With r2SCAN meta-GGA, we obtain for Ti₂CSn MAX phase (under +4.5% shear between [0001] and [11̄00]) a density of states within about 0.2 eV of the Fermi energy of 0.444 states/eV per atom, a total energy per atom referenced to zero strain of 9.284 meV/atom and a tangential stress of 4.457 GPa.